The band of the bend of OH bonded to Si (the lower in wavenumber of 2 such; 2 modes per cell) at the reacting site before the step Al-O-H* + HfCl4 → Al-O-HfCl3* + HCl (earlier: AlMe3 monomer binds at O-H and loses Me as CH4, then H2O replaces the grafted group's Me with OH, releasing CH4 (twice)) on (101) surface of α-cristobalite SiO₂ with 4.9 Q³ silanols/nm² (slab model with a cell area of 1.6 nm²) was studied in rev-vdW-DF2 (remark: such values missed their lab check in r2SCAN+rVV10; less sure, as it couples to atoms that were held), where its intensity-weighted mean harmonic frequency equals 830 cm^-1.